Computed values

compound, space group, functional, result
Ca2NpO5, No. 15, HSE06 hybrid DFT, theoretical min. direct gap 3.88 eV
ordered AgTe1.5S0.5, No. 9, HSE06 hybrid DFT, theoretical bandgap 0.40 eV
Ba2AuBi3, No. 25, r2SCAN+rVV10, optical absorption per unit volume of a small spherical particle in water between 400 and 700 nm 14 μm²/μm³; optical absorption per unit volume of a small spherical particle in water between 700 and 1350 nm 7.2 μm²/μm³
Gd2Mn3Sb4S12, No. 2, r2SCAN meta-GGA, Gd 5d orbital occupancy per atom 1.8; Gd 4f orbital occupancy per atom 7.1; occupied Gd 4f band centre relative to the VBM -5.26 eV; Mn 3d orbital occupancy per atom 5.3; occupied Mn 3d band centre relative to the VBM -2.85 eV; Sb 5s orbital occupancy per atom 1.9
Y3CuSn3, C2/m, r2SCAN meta-GGA, EFG V_zz (Cu) 1.16 ×10²¹ V/m²; EFG asymmetry (Cu) 0.19; Cu NQCC (absolute value) 6.19 MHz; max. NQR freq. (Cu) 3.11 MHz
Ba5Rh3, P63/mcm, r2SCAN meta-GGA, Drude plasma energy ħΩ_p 2.05 eV; root-mean-square Fermi velocity 3.02 ×10⁵ m/s; product of resistivity and mean free path 37.0 ×10⁻¹⁶ Ω m²; minimum plasma energy ħω_p 1.84 eV; max. plasma freq. 2.43 eV; figure of merit ρλ along the optimal transport axis 27.1 ×10⁻¹⁶ Ω m²
Ag6ReCl12, No. 148, r2SCAN+rVV10, magnitude of m_s(Re) with SOC 1.31 μB; net spin magnetisation including spin-orbit coupling 1.02 μB per formula unit
yttrium sulfide, No. 12, r2SCAN+rVV10, elastic constant C46 8.7 GPa